Simulation summary

Sn2Zn3Pt2 in P63/mmc | DFT-r2SCAN | average Bader volume of Pt 23.0 Å^3 | average Bader volume of Zn 13.5 Å^3 | average Bader volume of Sn 20.4 Å^3
YAgGa3 in I4mm | DFT-r2SCAN | average Bader volume of Y 17.0 Å^3 | average Bader volume of Ag 22.9 Å^3 | average Bader volume of Ga 18.7 Å^3
C5H5BF3NO in P-1 | r2SCAN+rVV10 | average Bader volume of C 10.0 Å^3 | average Bader volume of H 5.1 Å^3 | average Bader volume of B 1.1 Å^3 | average Bader volume of O 14.3 Å^3 | average Bader volume of N 14.1 Å^3 | average Bader volume of F 15.5 Å^3
PbBi4S7 in Cm | r2SCAN+rVV10 | average Bader volume of Pb 24.6 Å^3 | average Bader volume of Bi 22.2 Å^3 | average Bader volume of S 28.1 Å^3